trigonal Sn$_2$S$_3$Se in P3m1, trigonal, (0001) plane strained biaxially by -0.75%; rev-vdW-DF2; volume per atom: 23.7 Å³ per atom